Calculated properties

## diffusion of the pair of substitutional Cu and a vacancy on Al sites along the coincidence interface of Al3Sc(111) with O-terminated α-quartz SiO2(0001), matched at 3:4 surface cells, rotated by 30°, SiO2 strained by 1.7% and 1.7%
RPBE results
remark: the same calculation in r2SCAN missed its lab check; an idealized interface; a lower structure may exist
defect formation energy at the boundary minus that of the same defect in bulk Al3Sc: -2.12 eV